Ru substituting for Si at the Σ11 (113)[1-10] symmetric tilt grain boundary in fluorite CoSi2, one solute atom per 0.94 nm² by RPBE (remark: not checked against measurements; the solute relaxes over 1 Å off that site) → solute segregation energy to the energetically preferred site from a substitutional site in bulk CoSi2 (negative if bound) -1.00 eV